Computed values

## (110)-oriented Ba₂AlGe₂ surface (space group Ibam)
r²SCAN results
vacuum work function: 2.2 eV